r²SCAN predicts that a (10-10) film of Sr (about 11 Å thick, with Ba for the outermost Sr) has a calculated band gap of 0.00 eV.